DFT results

LAK on r2SCAN geometries run on amorphous InGaZnO₄ cooled from the melt at 3 K/ps, O atom (bonded to 3 Ga; 3.99 Å from the defect) at interstitial H (charge +1; as a hydroxyl; nearest metals Ga at 2.5 Å, Ga at 2.6 Å, In at 2.6 Å, In at 2.7 Å and In at 2.7 Å) (remark: such values missed their lab check; a learned potential made the glass) finished: ¹⁷O C_Q = 4.93 MHz